We ran r2SCAN meta-GGA on TiWGeSi3 (C2, No. 5) and found that its mean distance from the W site to its 14 nearest neighbours is 2.843 Å.